Calculated properties

Au adatom on Al(100)
functional: transition-state theory on RPBE with r²SCAN+rVV10's prefactor
remark: the same calculation in r2SCAN+rVV10 missed its lab check on barriers
adatom hop rate per path along the easy diffusion direction at 25 °C: 0.81 s⁻¹
adatom hop rate per path along the easy diffusion direction at 100 °C: 270 s⁻¹
adatom hop rate per path along the easy diffusion direction at 250 °C: 210000 s⁻¹
adatom hop rate per path along the easy diffusion direction at 400 °C: 8.1e+06 s⁻¹

isolated W atom adsorbed on Cu(111) covered by two pseudomorphic Zn overlayers
functional: transition-state theory on r²SCAN+rVV10
remark: not checked against measurements; the adatom is metastable, as it's lower once it enters or rearranges the surface; functionals disagree on its spin; the added element's arrangement is assumed
adatom hop rate per path along the easy diffusion direction at 25 °C: 1.5 s⁻¹
adatom hop rate per path along the easy diffusion direction at 100 °C: 490 s⁻¹
adatom hop rate per path along the easy diffusion direction at 250 °C: 360000 s⁻¹
adatom hop rate per path along the easy diffusion direction at 400 °C: 1.4e+07 s⁻¹